Re at the Σ7 (21-30)[0001] symmetric tilt grain boundary in hcp Ru, substituting on the most open Ru site, one solute atom per 0.61 nm²
functional: DFT (r2SCAN)
remark: this method missed its lab check
segregation energy ΔE_seg from a bulk Ru substitutional site (negative if bound): 0.13 eV